Within PBE, LiIn2 (P-3m1) is found to have an electronic density of states near the Fermi level (within about 0.2 eV) of 0.313 states/eV per atom and a mean carrier speed at the Fermi energy of 9.546 10⁵ m/s.
Within PBEsol, TiPdGe (10-10) (P-62m, #189) (18.9-Å-thick slab) is found to have an electronic density of states near the Fermi level (within about 0.2 eV) of 0.519 states/eV per atom.